Computed values

| compound | space group | method | theoretical density [g/cm³] | cohesion energy [eV/atom] |
|---|---|---|---|---|
| LaMoSbO$_6$ | P2$_1$/m, #11 | r²SCAN | 4.82 | 5.68 |